Computed values

Within DFT-r2SCAN, Nb2NiRuSn2 (space group I-42d, tetragonal) is found to have a theoretical energy gap of 0.36 eV.
Within HSE06+D3(BJ), Se3TeVW (space group P3m1, trigonal) (using the WMoSe3Te cell parameters) is found to have a theoretical energy gap of 0.00 eV.
B2PAs (space group P-4m2) was studied in DFT-HSE06, where its theoretical energy gap equals 1.81 eV.
Within sX-LDA, La2O2PSbZn2 (space group P4mm, tetragonal) (uniaxial [100] strain of +1.5%) is found to have a theoretical energy gap of 0.55 eV.
Within DFT-HSE06, Cu2AsTe (space group P-6m2) is found to have a theoretical energy gap of 0.00 eV.
Pd3Pt6ScY2 (space group C2/m, monoclinic) ((010) plane strained biaxially by -1.5%) was studied in DFT-HSE06, where its theoretical energy gap equals 0.00 eV.
Within DFT-HSE06, In2LiNaO4 (space group I-4, tetragonal) is found to have a theoretical energy gap of 3.07 eV.
Within DFT-r2SCAN, CuGeZr (space group I4/mmm, tetragonal) (using the CuTiGe cell parameters) is found to have a theoretical energy gap of 0.00 eV.